[r²SCAN] orthorhombic AlCu5Y6 [Cmmm, orthorhombic]: reflectance trough wavelength = 420 nm, reflectivity at the dip wavelength = 36 %
[r2SCAN+rVV10] monoclinic ordered Y3SiTe1.5Se0.5 [C2/m, monoclinic]: reflectance trough wavelength = 420 nm, reflectivity at the dip wavelength = 30 %
[r²SCAN] tetragonal CaRu3Ta2 [P4/mmm, tetragonal]: reflectance trough wavelength = 440 nm, reflectivity at the dip wavelength = 49 %
[r²SCAN] TiCrPt6 [P4/mmm]: reflectance trough wavelength = 560 nm, reflectivity at the dip wavelength = 59 %
[r²SCAN] tetragonal Al8Li2Ni [P4/mmm, tetragonal]: reflectance trough wavelength = 490 nm, reflectivity at the dip wavelength = 68 %
[r²SCAN] triclinic Nb2V5W4 [P-1, triclinic]: reflectance trough wavelength = 400 nm, reflectivity at the dip wavelength = 53 %
[r²SCAN] CaAgSn3 [Cm]: reflectance trough wavelength = 550 nm, reflectivity at the dip wavelength = 57 %
[r²SCAN] tetragonal AuGa4Pt [P4/mmm, tetragonal]: reflectance trough wavelength = 480 nm, reflectivity at the dip wavelength = 45 %
[r²SCAN] tetragonal Co3CrMn4 [P4/mmm, tetragonal]: reflectance trough wavelength = 610 nm, reflectivity at the dip wavelength = 50 %
[r2SCAN+rVV10] SrIn2Bi2 [Cmcm]: reflectance trough wavelength = 650 nm, reflectivity at the dip wavelength = 60 %
[r²SCAN] hexagonal Al3AuGe2La3 [P-62m, hexagonal]: reflectance trough wavelength = 620 nm, reflectivity at the dip wavelength = 54 %
[r²SCAN] monoclinic AgCa8Sn2 [C2/m, monoclinic]: reflectance trough wavelength = 480 nm, reflectivity at the dip wavelength = 45 %